Formula & Symmetry & System & Functional & Result \\
\hline
Ga2AlAs3 & Cmc21 & -0.5% uniaxial strain along [100] & GGA-PBEsol & theoretical smallest direct gap 0.800 eV \\
BiTaO4 & P2/c & - & SevenNet-l3i5+D3(BJ) (machine-learned potential) & energy of formation -2.27 eV per atom \\
Nb3Ru4In & R-3m, rhombohedral & under biaxial strain of +1.5% in the (0001) plane & HSE12s & density of states within about 0.2 eV of the Fermi level 0.688 states/eV per atom; energy relative to the unstrained cell 9.381 meV/atom; mean in-plane stress, positive in tension 6.236 GPa \\
CrGa & Pm-3m & -0.8% uniaxial strain along [111] & MS0 & density of states within about 0.4 eV of the Fermi level 0.441 states/eV per atom; largest spin moment on one atom 3.433 μB \\
hexagonal mercuric oxide & - & under biaxial strain of -0.75% in the (10-10) plane & r2SCAN-L & mean electron mass 1.92 electron masses \\
SrPtBr6 & R-3, rhombohedral & - & AM05 & mean electron mass 1.77 electron masses \\
C6N6Se3 & P21/m, monoclinic & - & LDA & theoretical smallest direct gap 0.672 eV \\
Ge7STe6 & R-3m, rhombohedral & - & PET-OMAD-S (machine-learned potential) & elastic constant C44 52.84 GPa; Poisson's ratio (Hill average) 0.260; longitudinal speed of sound in a polycrystal 3.879 km/s; transverse speed of sound in a polycrystal 2.209 km/s; elastic Debye temperature 251.2 K \\